HfZr2NbO8 (R-3m), at 5 GPa by r2SCAN+rVV10 → volume 10.5 Å³/atom
Hg$_6$S$_2$Se$_3$Te (P3m1, no. 156) by DFT-PBEsol → volume 28.7 Å³/atom